At the r2SCAN-D4/SMD//B3LYP-D4 with 12 explicit outer waters level, the aqueous equilibrium [SnCl3(H2O)3]⁺ + Cl⁻ ⇌ [SnCl4(H2O)2] + H2O (remark: the same calculation in ωB97M-V/SMD missed its lab check; the method's mean absolute error on like measurements is 1.9 log units) shows a base-10 logarithm of the binding constant K at 25 °C of -0.7.
At the r2SCAN ΔSCF level, the Cl-C pair (Clᵢ–C(Si)) in diamond cubic silicon (charge -1, atom: Cl with 1 Si at 2.04 Å and 1 C at 2.49 Å, part of the defect) (remark: such values missed their lab check, which had only other elements; one k-point can split like atoms by about 0.3 eV) shows a Cl 2p core-level shift with respect to the chlorine interstitial in the +1 charge state of -1.91 eV, an initial-state contribution to the Cl 2p core-level shift relative to interstitial Cl in charge state +1 of -1.99 eV and a core-hole screening contribution to the Cl 2p binding-energy shift with respect to the chlorine interstitial with charge +1 of 0.08 eV.
At the r2SCAN+rVV10 level, Rh(111) with adsorbed HfCl₄ and no other surface species or termination layer (adsorbed without dissociation, 1.01/nm²) shows a net charge of the adsorbed species by Bader partitioning of -0.13 e and an adsorbate-induced work-function shift, Δφ of 0.28 eV.
According to r2SCAN+rVV10, initially bare wurtzite ZnO(101̄0) after substituting 2 F for each of 6.0 O per nm² (1.34 nm² surface cell) has an Ev of the slab relative to E_vac of -7.26 eV and a conduction band edge position of the slab vs. vacuum of -5.89 eV.
According to DFT-r2SCAN, cleavage through a sheet of Cu on Al sites in the (111) plane of Al (space group Fm-3m) (3.63 Cu per nm² or 1 per 4 primitive cells of the plane, neutral cell, cut between atomic planes 2.30 Å apart) (remark: not checked against measurements) has a change in unrelaxed cleavage energy per Cu atom with respect to the pristine crystal of 0.15 eV, a σ_max of the rigid traction–separation curve of 14.5 GPa and a relative shift of the maximum traction from the pure-crystal value of 6.3 %.
According to RPBE//rev-vdW-DF2, dissociation of adsorbed HCN into CN* and H* on Al-terminated Al₃Ta(110) (remark: not checked against measurements) has an energy of reaction with all species adsorbed separately of 0.37 eV.
At the r2SCAN+rVV10 level, the etch step (*O)3Si(NH2) + HF(g) + H2O(g) → (*O)2SiF(NH2) + *OH + H2O(g) (HF breaking the Si-O back bond, with H2O as the proton's relay) on hydroxylated (101) face of α-cristobalite (SiO₂) bearing 4.9 Q³ silanols per nm² (1.63 nm² surface cell) shows a length of the new silicon–fluorine bond in the reaction product of 1.60 Å and a length of the new oxygen–hydrogen bond in the reaction product of 0.96 Å.
According to r2SCAN+rVV10, a free-standing (011) film of 8 cation layers cut from polar orthorhombic (Pca21) ZrO2 (polar axis c, with 3 × (O replaced by 2 F) on each face per 38 Å² cell) (remark: not checked against measurements) has a mean bond length of F bound to 3 cations (inside the film) of 2.26 Å and a mean Bader charge of F bound to 3 cations (inside the film) of -0.81 e.